DFT results

orthorhombic Na4NiP2O7F2 (Imma, No. 74) by r2SCAN+U => electron DOS effective mass 24 m_e, electron effective density of states (Nc) at room temperature 2.9e+21 per cm³, energy offset of the next same-spin conduction band 0.08 eV, hole mass 18 m_e, valence-band density-of-states effective mass 11 m_e, hole effective density of states (Nv) at room temperature 9.2e+20 per cm³
cubic LuK2IO6 (Fm-3m, No. 225) by r²SCAN => electron DOS effective mass 0.42 m_e, electron effective density of states (Nc) at room temperature 6.7e+18 per cm³, energy separation between the two lowest conduction bands 3.76 eV, hole mass 2.9 m_e, valence-band density-of-states effective mass 9.8 m_e, hole effective density of states (Nv) at room temperature 7.7e+20 per cm³
trigonal MoW2Te2Se4 (P3m1, No. 156) by r2SCAN+rVV10 => electron DOS effective mass 2.0 m_e, electron effective density of states (Nc) at room temperature 7.2e+19 per cm³, energy separation between the two lowest conduction bands 0.00 eV, hole mass 1.1 m_e, valence-band density-of-states effective mass 3.0 m_e, hole effective density of states (Nv) at room temperature 1.3e+20 per cm³
triclinic C16H12FNO2S (P-1, No. 2) by r2SCAN+rVV10 => electron DOS effective mass 6.2 m_e, electron effective density of states (Nc) at room temperature 3.9e+20 per cm³, energy separation between the two lowest conduction bands 0.16 eV, hole mass 30 m_e, valence-band density-of-states effective mass 14 m_e, hole effective density of states (Nv) at room temperature 1.4e+21 per cm³
orthorhombic YCN2F (Cmcm, No. 63) by r²SCAN => electron DOS effective mass 0.61 m_e, electron effective density of states (Nc) at room temperature 1.2e+19 per cm³, energy separation between the two lowest conduction bands 1.00 eV, hole mass 0.95 m_e, valence-band density-of-states effective mass 1.2 m_e, hole effective density of states (Nv) at room temperature 3.2e+19 per cm³
orthorhombic TaRbB2O6 (Pmn2_1, No. 31) by r²SCAN => electron DOS effective mass 1.1 m_e, electron effective density of states (Nc) at room temperature 2.9e+19 per cm³, energy separation between the two lowest conduction bands 0.27 eV, hole mass 2.5 m_e, valence-band density-of-states effective mass 6.8 m_e, hole effective density of states (Nv) at room temperature 4.5e+20 per cm³
orthorhombic lithium metatantalate (Cmcm, No. 63) by r²SCAN => electron DOS effective mass 1.0 m_e, electron effective density of states (Nc) at room temperature 2.6e+19 per cm³, energy separation between the two lowest conduction bands 0.24 eV, hole mass 2.3 m_e, valence-band density-of-states effective mass 4.4 m_e, hole effective density of states (Nv) at room temperature 2.3e+20 per cm³
triclinic Ta2OTe4Br10 (P-1, No. 2) by r2SCAN+rVV10 => electron DOS effective mass 1.6 m_e, electron effective density of states (Nc) at room temperature 5e+19 per cm³, energy separation between the two lowest conduction bands 0.86 eV, hole mass 2.1 m_e, valence-band density-of-states effective mass 3.1 m_e, hole effective density of states (Nv) at room temperature 1.3e+20 per cm³
rhombohedral BiSm3Rb4Se8 (R-3m, No. 166) by r2SCAN+rVV10 => electron DOS effective mass 1.1 m_e, electron effective density of states (Nc) at room temperature 2.8e+19 per cm³, energy separation between the two lowest conduction bands 0.00 eV, hole mass 1.4 m_e, valence-band density-of-states effective mass 4.9 m_e, hole effective density of states (Nv) at room temperature 2.7e+20 per cm³
LiAg2AsBr6 (R3) by r2SCAN+rVV10 => electron DOS effective mass 1.8 m_e, electron effective density of states (Nc) at room temperature 6.1e+19 per cm³, energy separation between the two lowest conduction bands 0.23 eV, hole mass 1.2 m_e, valence-band density-of-states effective mass 3.7 m_e, hole effective density of states (Nv) at room temperature 1.8e+20 per cm³
NdSmO2Cl2 (P4mm) by r²SCAN => electron DOS effective mass 0.53 m_e, electron effective density of states (Nc) at room temperature 9.6e+18 per cm³, energy separation between the two lowest conduction bands 0.40 eV, hole mass 2.2 m_e, valence-band density-of-states effective mass 10 m_e, hole effective density of states (Nv) at room temperature 8.2e+20 per cm³
monoclinic SnNpCsSe3 (P2_1/m, No. 11) by r2SCAN+rVV10 => electron DOS effective mass 0.55 m_e, electron effective density of states (Nc) at room temperature 1e+19 per cm³, energy offset of the next same-spin conduction band 0.58 eV, ΔE from CBM to opposite-spin CBM 0.06 eV, hole mass 0.91 m_e, valence-band density-of-states effective mass 1.9 m_e